Within PET-OMAD-S (machine-learned potential), CsTi₂CP (P4mm) is found to have an elastic stiffness c11 of 96.89 GPa, an elastic stiffness c12 of 63.97 GPa, an elastic stiffness c13 of 18.29 GPa, an elastic stiffness c33 of 67.08 GPa and an elastic stiffness c44 of -1.17 GPa.